Computed values

Q: What does r2SCAN meta-GGA give for orthorhombic HgCs2SiSe4 [Fddd]?
A: The volume is 36.5 Å³ per atom.

Q: What does r²SCAN, from the Fermi surface give for cubic copper monoselenide [F-43m]?
A: The mean plasma frequency is 5.82 eV.